{"compound": "Sc6Ge2SiSe3", "space_group": "C2/m", "method": "r2SCAN meta-GGA", "bulk resistivity times mean free path along the axis where the product is largest [×10⁻¹⁶ Ω m²]": 55.3}
{"compound": "La2Pt6ZnP", "space_group": "Pmmn", "method": "r2SCAN meta-GGA", "bulk resistivity times mean free path along the axis where the product is largest [×10⁻¹⁶ Ω m²]": 22.4}